DFT results

transition-state theory on ωB97M-V//r²SCAN+rVV10 predicts that the reaction O-H* + Ti(NMe2)4 → O-Ti(NMe2)3* + HNMe2 (Ti(NMe2)4 = tetrakis(dimethylamido)titanium) on a-SiO2 (4.1 OH/nm²) (1.45 nm² surface unit cell, gas-phase pressure of 10 Pa) (remark: r2SCAN+rVV10 missed its lab check on sticking probabilities; a higher saddle may lie on the way; an unconfirmed saddle; one patch of a glass that a learned potential made; the saddle may be that of another motion; the slab has a lower form; with estimated vibrations) has a log10(net TOF / s⁻¹) at 150 °C, without competing reactions of 4.2, a log10(net TOF / s⁻¹) at 250 °C, without competing reactions of 4.2, a log10(net TOF / s⁻¹) at 350 °C, without competing reactions of 3.4 and a log10(net TOF / s⁻¹) at 450 °C, without competing reactions of 2.1.
rev-vdW-DF2 predicts that free-standing 2H-MoS2 monolayer with W at the Mo site (remark: a lower bound, as the guest's own compounds aren't counted; not checked against measurements) has a formation energy of the neutral defect under Mo-rich conditions, with μ_W referenced to bcc W of 0.17 eV and a formation energy of the neutral defect under S-rich conditions, with μ_W referenced to bcc W of -2.51 eV.
DFT (r2SCAN) predicts that a Ga atom (bonded to 4 O; 3.24 Å from the defect) at an O vacancy holding two H (charge 0; as two H on metals; the missing O was bonded to 2 In and 1 Ga; nearest metals Ga at 1.8 Å, In at 2.3 Å, In at 2.4 Å, Ga at 3.2 Å and Ga at 3.4 Å) in reduced-density amorphous InGaZnO4 (ρ = 5.24 g cm⁻³) (remark: such values missed their lab check; a learned potential made the glass) has a NQCC C_Q for Ga-71 of -15.8 MHz and an asymmetry parameter of the nuclear quadrupole interaction of 0.59.
ωB97M-V//PBE0-D3(BJ) gives the gas-phase reaction TiCl3(NHiPr) → TiCl3(NH2) + propene (remark: not checked against measurements) a reaction enthalpy ΔH_r at T = 298 K of 84.6 kJ/mol, a Δ_rG (298 K, 1 bar) of 27 kJ/mol, a Δ_rG (500 K, 1 bar) of -14 kJ/mol and a Δ_rG (700 K, 1 bar) of -56 kJ/mol.
r²SCAN+rVV10 predicts that the reaction MoO2Cl2 → MoO2Cl* + Cl* at a full inhibitor layer of trimethoxy(propyl)silane (bound by Si(nPr)(OMe)3 → SiC5H13O2* + CH2O* + ½ H2; 2.0 per nm²), less one molecule per cell, on pristine Mo(110) (supercell area of 1.54 nm²) (remark: not checked against measurements) has a reaction energy from the separated reactants to the adsorbed products of -5.64 eV.
PBE0-D3(BJ)//ωB97X-D3(BJ) predicts that the gas-phase dissociative electron attachment e⁻ + ZnMe(dmae) → ZnMe⁻ + dmae (dmae: 2-dimethylaminoethoxo) (remark: not checked against measurements) has a thermochemical threshold E_th(0 K) of 3.18 eV.
PBEsol + Landauer transport predicts that interstitial F at the asymmetric 70° grain boundary (10 -6 -4 1)/(8 -6 -2 -9) in hcp Ru (site ranked 2 of 79 from the most stable by a learned potential, 0.99 solute atoms per nm²) (remark: the same calculation in r2SCAN missed its lab check on pure metals' clean boundaries) has a change in specific resistance relative to the clean grain boundary of 0.142 fΩ m², an area-normalized resistance of 0.905 fΩ m², a mean electron reflection probability for incidence from the (10 -6 -4 1) grain of 56.0 %, a mean electron reflection probability for incidence from the (8 -6 -2 -9) grain of 61.4 % and a Landauer G/A of 0.6487 ×10¹⁵ S/m².
PBE0-D3(BJ)//ωB97X-D3(BJ) gives the gas-phase ligand exchange CrO2Cl2 + Zn(C2H5)2 → CrO2(C2H5)Cl + Zn(C2H5)Cl (remark: not checked against measurements) an activation enthalpy at 298 K relative to the separated reactants on the singlet surface of 15.6 kJ/mol.
rev-vdW-DF2 predicts that the reaction NH3* + Cl* → NH2* + HCl* on Cu(111) (remark: not checked against measurements) has a ΔE of reaction with adsorbates at infinite separation of 1.67 eV.
DFT (r2SCAN) gives V_Al-mediated Zn_Al diffusion in AlN (path: the lowest for long-range travel within one plane, charge -4) (remark: the pair may not be bound; not checked against measurements) a migration barrier E_m of 2.38 eV.
HSE06 on r²SCAN geometries predicts that an H atom (neighbours Ga at 1.56 Å (which has 3 O), Ga at 2.13 Å (4 O); nearest O at 2.38 and 2.65 Å) at interstitial H (charge -1; as H on metal; nearest metals Ga at 1.6 Å, Ga at 2.1 Å, Ga at 2.9 Å, Zn at 3.1 Å and Zn at 3.2 Å) in amorphous oxide of Ga and Zn in the atomic ratio 2:1 (remark: such values missed their lab check, which had only other elements; a learned potential made the glass; usually not the lowest form at this charge; includes a lasting rearrangement of the glass) has a ²H quadrupole coupling constant C_Q of 0.088 MHz and an asymmetry parameter of the nuclear quadrupole interaction of 0.09.
rev-vdW-DF2 predicts that SiH(a) → H(a) + Si(a) on the Mo3Si(110) surface terminated by Si has a Si-H separation at the saddle point for the dissociating bond of 1.86 Å, a magnitude of the TS imaginary frequency with the slab atoms held fixed of 172 cm-1, a total net Bader charge of the adsorbed species in the TS geometry of -0.23 e and a zero-point energy correction to the forward activation energy of -0.06 eV.